DFT results

[r²SCAN] Ca2Pd3Cu(10-17) surface (space group R-3m): work function φ = 3.18 eV
[r²SCAN] HoPt5Si(113) surface (space group P4/mmm): work function φ = 4.96 eV